compound; symmetry; system; method; remark; O 1s XPS chemical shift vs. the equivalent site in the defect-free crystal [eV]; O 1s binding energy minus its site-averaged value in the defect-free lattice [eV]; initial-state O 1s binding-energy shift with respect to the corresponding site in the pristine crystal [eV]; screening contribution to the O 1s binding-energy shift with respect to the corresponding site in the pristine crystal [eV]
monoclinic InGaZnO4; P2/m; v_Ga–H_i, Ga and Zn ordered in rows, charge -2, atom: O with 1 H at 0.99 Å, 2 Zn at 2.01 Å and 1 Ga at 2.14 Å, 1.0 Å from the defect; r²SCAN ΔSCF; such values missed their lab check; 0.67; 0.75; 0.06; 0.61